Formula	Case	Theory	Remark	Thermodynamically stable charge state with EF at the valence band maximum of amorphous In2O3 [e]	Stable charge state at the CBM of amorphous In2O3 [e]
an O vacancy with added NH near the interface of amorphous HfO2 on amorphous In2O3	1.3 Å into the amorphous In2O3 from interface 1	DFT (r2SCAN)	one site in one model; shallow levels aren't counted; the passivant doesn't stay bonded at the defect; the defect moves or rebonds away from this site; includes a wider rearrangement of the stack; a more oxidized form may be more stable; its depth differs with its charge	6	5